Calculated properties

According to RPBE//r²SCAN+rVV10, the etch step (*O)3Si(OH) + HF(g) + H2O(g) → (*O)3SiF + H2O(g) + H2O(g) (HF replacing OH, with H2O as the proton's relay) on amorphous SiO2 with 2.1 OSiMe3 and 2.1 OH per nm² (at the Si that starts bonded to O at 1.60, O at 1.61, O at 1.62 and O at 1.65 Å, whose 1.62 Å bond breaks, 1.45 nm² cell) (remark: not checked against measurements; one patch of a glass that a learned potential made; one site of one small amorphous model) has a combined adsorption energy E_ads of both molecules in the pre-reaction complex (negative if favourable) of -0.55 eV, an overall reaction energy (isolated reactants to isolated products) of 0.00 eV, a reaction energy from separated reactants to separated products at the most favorable site found of -0.35 eV, a reaction energy from separated reactants to adsorbed products of -0.26 eV and a combined desorption energy of the two volatile products of 0.26 eV. At the HSE06-D3(BJ)//r²SCAN+rVV10 with a CCSD(T) cluster correction level, the etch step (*N)2(*NH)SiCl + HCl(g) + H2O(g) → (*N)(*NH)SiCl2 + *NH + H2O(g) (HCl breaking the Si-N back bond (to *N), with H2O as the proton's relay) on β-Si3N4(0001) with 6.0 Cl and 6.0 NH per nm² (1.50 nm² cell) (remark: not checked against measurements) shows a combined adsorption energy E_ads of both molecules in the pre-reaction complex (negative if favourable) of -0.47 eV.